Computed values

| compound | symmetry | method | remark | ΔEf [eV/atom] |
|---|---|---|---|---|
| tetragonal Ba1 O6 Pb1 Sn2 | P4/mmm | DFT-PBE | doubtful: it includes the strain energy of another functional's geometry | -1.60 |